Computed values

At the TPSS level, Mg3PdAl3Ge2 (space group P-62m) shows a N(E) within ~0.4 eV of EF of 0.237 states/eV per atom.
According to HSE06 hybrid DFT, CuGe2Pt3Sc3 (space group #157) has a N(E) within ~0.4 eV of EF of 0.372 states/eV per atom.
According to HSE06 hybrid DFT, a neutral Mn-site vacancy (V_Mn) (8-fold site) in FeGe3Mn4 (space group #162) (32 atoms per supercell) has a N(E) within ~0.4 eV of EF of 0.295 states/eV per atom, a degree of spin polarisation around EF of -21.46 %, a M_tot per cell of 62.77 μ_B and a maximum spin magnetic moment on a single atom of 3.877 μ_B.
At the HSE06 hybrid DFT level, Au replacing Ir (Au_Ir) (next to 3 In and 6 Y) in In4Ir2Y3 (space group #174) (25% Au doping) shows a N(E) within ~0.4 eV of EF of 0.394 states/eV per atom.